{"formula": "hydroxylated (-111) face of monoclinic-phase ZrO2 bearing 4.5 bridging OH groups per square nanometer", "case": "surface O atom (bonded to H and Zr; accepting an H bond from O; 0.4 Å above the adsorbate-free surface's top heavy atom) beside intact adsorbed SiMe3(NMe2), surface coverage 0.75 nm⁻²", "xc": "r2SCAN on r2SCAN+rVV10 geometries", "remark": "a bond of the surface opens", "Q_Bader of O (ground state) [e]": -1.26, "Bader charge on core-ionised O, counting the hole's positive charge [e]": -0.86}
{"formula": "hydroxylated MgO(111), with 13.1 bridging OH per nm²", "case": "surface O atom (bonded to H and 3 Mg, and to Mo of the adsorbate; 0.1 Å above the adsorbate-free surface's top heavy atom; one of 2 alike) beside the adsorbed product of the step O-H* + MoO2Cl2 → O-MoO2Cl* + HCl, coverage 1.09 per nm²", "xc": "r2SCAN on r2SCAN+rVV10 geometries", "remark": "the product may have lower forms", "Q_Bader of O (ground state) [e]": -1.44, "Bader charge on core-ionised O, counting the hole's positive charge [e]": -0.95}
{"formula": "(101) face of alpha-cristobalite SiO2 carrying 4.9 hydroxyls per square nanometre as single silanols", "case": "surface O atom (bonded to Si, and to Si of the adsorbate; 0.1 Å above the adsorbate-free surface's top heavy atom) beside the adsorbed product of the step O-SiH(NMe2)2* → O-SiH(NMeCH2)* + HNMe2 (earlier: SiH(NMe2)3 binds at O-H and loses NMe2 as HNMe2), surface coverage 0.61 nm⁻²", "xc": "r2SCAN on r2SCAN+rVV10 geometries", "remark": "the product may have lower forms", "Q_Bader of O (ground state) [e]": -1.63, "Bader charge on core-ionised O, counting the hole's positive charge [e]": -0.91}
{"formula": "monoclinic ZrHfO4", "sg": "#7", "case": "V_Hf center, polar orthorhombic phase, Hf and Zr in alternate (001) planes, charge -2, atom: O with 1 O at 1.48 Å, 1 Hf at 2.13 Å and 2 Zr at 2.27 to 2.76 Å, 2.1 Å from the defect", "xc": "r2SCAN", "QTAIM atomic charge of O in the ground state [e]": -0.77, "O Bader charge variation ΔQ with respect to the perfect lattice [e]": 0.55}
{"formula": "tetragonal Al3Ru2", "sg": "#139", "case": "one O atom captured by the Ru monovacancy, nearest neighbors of O: 5 Al", "xc": "r2SCAN", "QTAIM atomic charge q(O) [e]": -1.87, "V_Bader(O) [Å^3]": 12.6}
{"formula": "orthorhombic TiSi2", "sg": "#63", "case": "oxygen diffusing interstitially, highest saddle point for diffusion in the (010) plane, O coordinated by 3 Si and 1 Ti", "xc": "r2SCAN", "QTAIM atomic charge q(O) [e]": -1.74, "V_Bader(O) [Å^3]": 10.1}
{"formula": "hydroxylated m-HfO2(-111) with terminal and bridging OH coverages of 2.3 and 2.3 nm⁻²", "case": "surface O atom (bonded to Hf, and to Hf of the adsorbate; 0.1 Å above the adsorbate-free surface's top heavy atom) beside the adsorbed product of the step (O)2HfCl2* + H2O → (O)2HfCl(OH)* + HCl (earlier: HfCl4 binds at O-H and loses Cl as HCl, then the grafted group loses Cl as HCl to another O-H), surface coverage 0.76 nm⁻²", "xc": "r2SCAN on r2SCAN+rVV10 geometries", "remark": "the product may have lower forms", "Q_Bader of O (ground state) [e]": -1.22, "Bader charge on core-ionised O, counting the hole's positive charge [e]": -0.72}
{"formula": "hydroxylated α-Al2O3(0001), with 15.3 bridging OH per nm²", "case": "surface O atom (bonded to 2 Al, and to Si of the adsorbate; accepting an H bond from O; 0.2 Å above the adsorbate-free surface's top heavy atom) beside the adsorbed product of the step O-H* + SiMe2(NMe2)2 → O-SiMe2(NMe2)* + HNMe2, coverage 0.73 per nm²", "xc": "r2SCAN on r2SCAN+rVV10 geometries", "remark": "the product may have lower forms", "Q_Bader of O (ground state) [e]": -1.64, "Bader charge on core-ionised O, counting the hole's positive charge [e]": -0.94}
{"formula": "bixbyite In2O3", "case": "F_i-H_i pair, charge 0, atom: O with 1 H at 0.98 Å, 3 In at 2.13 to 2.25 Å, 1 F at 2.51 Å and 2 O at 2.64 to 2.65 Å, 1.0 Å from the defect", "xc": "r2SCAN", "QTAIM atomic charge of O in the ground state [e]": -1.31, "O Bader charge variation ΔQ with respect to the perfect lattice [e]": -0.02}
{"formula": "orthorhombic Si2N2O", "sg": "#36", "case": "Sn_Si center, defect charge of 0", "xc": "r2SCAN", "Bader effective charge of an individual O atom at a distance of 1.9 Å from the defect center [e]": -1.45, "mean Bader charge per atom for 3 N atoms lying 2.0 Å from the defect center [e]": -2.07, "mean Bader charge per atom for 5 Si atoms lying 3.1 Å from the defect center [e]": 3.13, "mean Bader charge per atom for 2 N atoms lying 3.2 Å from the defect center [e]": -2.31, "mean Bader charge per atom for 2 Si atoms lying 3.2 Å from the defect center [e]": 3.12, "Bader effective charge of an individual O atom at a distance of 3.3 Å from the defect center [e]": -1.64}
{"formula": "cubic Y2O3", "case": "H_i-O_i pair, charge -1, atom: O with 1 H at 1.01 Å, 4 Y at 2.30 to 2.43 Å and 6 O at 2.44 to 2.68 Å, part of the defect", "xc": "r2SCAN", "QTAIM atomic charge of O in the ground state [e]": -1.42, "O Bader charge variation ΔQ with respect to the perfect lattice [e]": 0.05}
{"formula": "pristine Ru(0001)", "case": "O atom (in C9H10O3Ru; bonded to C) of reacted tricarbonyl(2,3-dimethylbutadiene)ruthenium (split into C8H10O2Ru (on Ru) and CO (on Ru)), surface coverage 0.99 nm⁻²", "xc": "r2SCAN on r2SCAN+rVV10 geometries", "remark": "other products may be lower", "Q_Bader of O (ground state) [e]": -1.14}
{"formula": "pristine Rh(111)", "case": "O atom (bonded to Ru, and to 3 Rh of the surface) of intact adsorbed RuO4, surface coverage 1.01 nm⁻²", "xc": "r2SCAN on r2SCAN+rVV10 geometries", "remark": "partly dissociated, with a bond stretched by over 18%; at best metastable, as a reacted form is lower", "Q_Bader of O (ground state) [e]": -0.83, "Bader charge on core-ionised O, counting the hole's positive charge [e]": -0.67, "Bader electron gain ΔN of the adsorbate in response to core ionization (overestimates the transferred charge)": 0.88}
{"formula": "hydroxylated wurtzite ZnO(0001), with 5.6 bridging OH per nm²", "case": "surface O atom (bonded to H and 2 Zn; accepting an H bond from O; 0.1 Å above the adsorbate-free surface's top heavy atom) beside reacted HF (split into F (on Zn) and H (on O)), coverage 0.92 per nm²", "xc": "r2SCAN on r2SCAN+rVV10 geometries", "remark": "the slab has an unscreened polarization field; other products may be lower", "Q_Bader of O (ground state) [e]": -1.30, "Bader charge on core-ionised O, counting the hole's positive charge [e]": -0.81}
{"formula": "β-Ga2O3", "sg": "C2/m", "case": "C on O's site next to interstitial Ga, charge +3, on the Ga site with 4 O at 1.84 to 1.87 Å and the O site with 3 Ga at 1.84 to 1.94 Å, atom: O with 1 C at 1.56 Å and 3 Ga at 1.98 to 2.17 Å, 1.6 Å from the defect", "xc": "r2SCAN", "QTAIM atomic charge of O in the ground state [e]": -1.16, "O Bader charge variation ΔQ with respect to the perfect lattice [e]": 0.14}
{"formula": "p(2×2) asymmetric-dimer reconstruction of clean Si(100)", "case": "O atom (bonded to C, and to Si of the surface; O-C 1.31 Å, O-surface Si 1.83 Å) of intact adsorbed W(CO)6, surface coverage 0.85 nm⁻²", "xc": "r2SCAN on r2SCAN+rVV10 geometries", "remark": "at best metastable, as a reacted form is lower; less sure, as electrons probably drifted into a level that the hole pulls down", "Bader charge on core-ionised O, counting the hole's positive charge [e]": -0.82, "Bader electron gain ΔN of the adsorbate in response to core ionization (overestimates the transferred charge)": 0.36}
{"formula": "O-terminated TiN(111) (1 ML of O on the sites of the next N layer, with H on one third of the O atoms)", "case": "O atom (bonded to N, and to Ti of the surface) of intact adsorbed NO, surface coverage 1.08 nm⁻²", "xc": "r2SCAN on r2SCAN+rVV10 geometries", "remark": "an idealized termination; a bond of the surface opens", "Q_Bader of O (ground state) [e]": -0.66, "Bader charge on core-ionised O, counting the hole's positive charge [e]": -0.46, "Bader electron gain ΔN of the adsorbate in response to core ionization (overestimates the transferred charge)": 0.74}
{"formula": "bare non-crystalline InGaZnO4", "case": "O atom (bonded to O, In and Zn of the surface) of adsorbed atomic O, surface coverage 0.86 nm⁻²", "xc": "r2SCAN on r2SCAN+rVV10 geometries", "remark": "one small patch, and a learned potential made the glass; a bond of the surface opens; less sure, as electrons probably drifted into a level that the hole pulls down", "Bader charge on core-ionised O, counting the hole's positive charge [e]": -0.42, "Bader electron gain ΔN of the adsorbate in response to core ionization (overestimates the transferred charge)": 0.75}
{"formula": "stack of ZrO2 (monoclinic, (010) orientation) between TiN(001) electrodes with its oxygen content raised by 5.5 atoms/nm²", "case": "O atom (bonded to 5 Ti at 2.08 to 2.33 Å; 0.1 Å from the defect's centre; in the electrode's outer plane) at an N vacancy (in the electrode's outer plane) in a stack", "xc": "r2SCAN", "remark": "one small model of the interface; includes a wider rearrangement of the stack; atoms move off their sites", "topological (Bader) charge of O in the ground state [e]": -1.38}
{"formula": "clean NiSi(010) slab (Miller indices referred to the Pnma cell with b shortest)", "case": "O atom (in C4H10AlO; bonded to C and Al, and to Si of the surface) of reacted AlMe2(OiPr) (split into C4H10AlO (on Ni and Si) and CH3 (on Si)), surface coverage 0.44 nm⁻²", "xc": "r2SCAN on r2SCAN+rVV10 geometries", "remark": "the thin slab distorts; the surface is metastable, as it has a lower form; other products may be lower", "Q_Bader of O (ground state) [e]": -1.47, "Bader charge on core-ionised O, counting the hole's positive charge [e]": -0.90, "Bader electron gain ΔN of the adsorbate in response to core ionization (overestimates the transferred charge)": 0.45}
{"formula": "pristine RuAl (110) facet", "case": "O atom (bonded to C, and to Al of the surface; accepting an H bond from O) of intact adsorbed acetylacetone (enol), surface coverage 1.00 nm⁻²", "xc": "r2SCAN on r2SCAN+rVV10 geometries", "Q_Bader of O (ground state) [e]": -1.33, "Bader charge on core-ionised O, counting the hole's positive charge [e]": -0.82, "Bader electron gain ΔN of the adsorbate in response to core ionization (overestimates the transferred charge)": 0.61}
{"formula": "pristine Ir(111)", "case": "O atom (bonded to C; O-C 1.14 Å; one of 3 alike) of intact adsorbed Mo(CO)6, surface coverage 0.98 nm⁻²", "xc": "r2SCAN on r2SCAN+rVV10 geometries", "remark": "at best metastable, as a reacted form is lower", "Q_Bader of O (ground state) [e]": -1.11, "peak-to-peak variation of the initial-state oxygen 1s shift among like atoms [eV]": 0.11}
{"formula": "rhombohedral perovskite AlLaO3", "case": "V_La center, charge -3, atom: O with 2 Al at 1.86 to 1.87 Å and 3 La at 2.59 to 2.66 Å, 2.7 Å from the defect", "xc": "r2SCAN", "QTAIM atomic charge of O in the ground state [e]": -1.56, "O Bader charge variation ΔQ with respect to the perfect lattice [e]": -0.01}
{"formula": "beta-Si3N4", "case": "O_N-O_i pair, charge -3, on the N site with 3 Si at 1.73 to 1.74 Å, atom: O with 2 Si at 1.73 to 1.76 Å, part of the defect", "xc": "r2SCAN", "QTAIM atomic charge of O in the ground state [e]": -1.61}